Simulation summary

[DFT-r2SCAN] PdLi3(1 1 0) surface [Fm-3m], top layer PdLi3, then PdLi3: outer atoms move out from slab middle (Pd) = -0.29 Å
[DFT-r2SCAN] BaAu3Ge [P4/nmm], (100) surface, ending in half a plane of BaAuGe over 2 Au: outer atoms move out from slab middle (Ba) = -0.12 Å, outer atoms move out from slab middle (Ge) = -0.01 Å, outer atoms move out from slab middle (Au) = -0.33 Å